First-principles data

DFT-HSE06 run on alpha-quartz SiO₂, N(O)–Ge(Si) complex, charge +1, spin 1, about C1 symmetry, nucleus: O with 2 Si at 1.58 to 1.63 Å, 2.65 Å from the atom with the most spin finished: isotropic ¹⁷O hyperfine coupling a = -3.94 MHz, axial ¹⁷O hyperfine coupling b (A∥ = a + 2b) = -2.67 MHz, quadrupole coupling eQVzz/h of ¹⁷O = -4.97 MHz, field-gradient asymmetry η = 0.21, net spin on the atom (in its Voronoi cell) = 0.030 electrons, net s spin on the atom (in its PAW sphere) = 0.001 electrons
PBEsol on HSE06 geometries run on m-HfO₂, Fᵢ–Al(Hf) complex, charge -1, spin 1/2, about C1 symmetry, nucleus: O with 1 O at 2.07 Å and 3 Hf at 2.08 to 2.16 Å, 2.07 Å from the atom with the most spin (remark: this charge is never the stable one) finished: isotropic ¹⁷O hyperfine coupling a = -34.7 MHz, axial ¹⁷O hyperfine coupling b (A∥ = a + 2b) = -57.8 MHz, quadrupole coupling eQVzz/h of ¹⁷O = -3.96 MHz, net spin on the atom (in its Voronoi cell) = 0.358 electrons